Simulation summary

Compound; Symmetry; System; Method; Remark; Mean distance to the nearest neighbour [Å]; Distance between the film's outermost nuclei [Å]; Shortest distance between two atoms [Å]
Cs2InCrI6; Fm-3m; (110) surface, 12.5 Å film; hybrid DFT (HSE06); not the ground state; 3.056; 12.27; 2.695